{"compound": "SnIn2F6", "space_group": "C2/m, #12", "method": "PET-OMat-S (machine-learned potential)", "remark": "without LO-TO splitting", "top optical phonon [cm⁻¹]": 500}
{"compound": "Ag4Ni7", "space_group": "C2/m, #12", "method": "EAM (force field)", "volume [Å³ per atom]": 13.7}